Simulation summary

interstitial F at the NiSi(010)/Si(001) interface, at a coverage of 1.69 × 10¹⁴ atoms cm⁻²
functional: HSE06
remark: another sort of site lies lower; a lone dopant may differ; an idealized interface; the same calculation in r2SCAN failed its lab check
energy relative to the main interface site (as an interstitial, in the interior of Si): 1.31 eV
energy relative to the main interface site (as an interstitial, in the interface): 0.00 eV
energy relative to the main interface site (in place of Si, in the first atomic layer of NiSi): -0.72 eV
energy relative to the main interface site (as an interstitial, in the interior of NiSi): 2.93 eV

interstitial Cl at the MoSi2(110)/Si(111) interface, at a coverage of 1.95 × 10¹⁴ atoms cm⁻²
functional: r2SCAN
remark: another sort of site lies lower; a nearly equal site gives another shift; the contact is strongly strained; a lone dopant may differ; an idealized interface; this method failed its lab check
energy relative to the main interface site (as an interstitial, in the interior of Si): 2.41 eV
energy relative to the main interface site (in place of Si, in the first atomic layer of MoSi2): -0.75 eV
energy relative to the main interface site (as an interstitial, in the interface): 0.00 eV
energy relative to the main interface site (as an interstitial, in the interior of MoSi2): 9.07 eV
energy relative to the main interface site (in place of Si, in the interior of MoSi2): 4.17 eV

chlorine interstitial at the interface between type-A NiSi2(111) and Si(111), at a coverage of 1.95 × 10¹⁴ atoms cm⁻²
functional: r2SCAN
remark: another sort of site lies lower; an idealized interface; this method failed its lab check
energy relative to the main interface site (as an interstitial, in the interior of Si): 0.51 eV
energy relative to the main interface site (as an interstitial, in the interface): 0.00 eV
energy relative to the main interface site (in place of Si, in the first atomic layer of NiSi2): -0.81 eV
energy relative to the main interface site (as an interstitial, in the interior of NiSi2): 3.22 eV
energy relative to the main interface site (in place of Si, in the interior of NiSi2): 0.95 eV